tetragonal TaNbPtAu (P4mm)
functional: DFT-r2SCAN
reflectivity at 450 nm: 51 %
reflectivity at 550 nm: 55 %
reflectivity at 633 nm: 52 %
reflectivity at 650 nm: 52 %

hexagonal Zr5Sn3Te (P63/mcm)
functional: DFT-r2SCAN
reflectivity at 450 nm: 46 %
reflectivity at 550 nm: 42 %
reflectivity at 633 nm: 51 %
reflectivity at 650 nm: 52 %